DFT results

r²SCAN ΔSCF on r²SCAN+rVV10 geometries run on bare NiSi(010), in the setting Pnma, whose b is the shortest axis, surface Ni atom (bonded to 4 Si, and to Mg of the adsorbate; level with the adsorbate-free surface's top heavy atom) beside adsorbed MgCp2 (with a ligand detached from its metal), coverage 0.89 per nm² (remark: its lab check passed, but had no case like this; the thin slab distorts; the surface is metastable, as it has a lower form; partly dissociated, with a bond stretched by over 18%; at best metastable, as a reacted form is lower) finished: Ni 2p3/2 core-level shift with respect to the substrate line = -0.69 eV, initial-state contribution to the Ni 2p3/2 core-level shift relative to the substrate peak = -0.79 eV, final-state contribution to the Ni 2p3/2 core-level shift relative to the substrate peak = 0.10 eV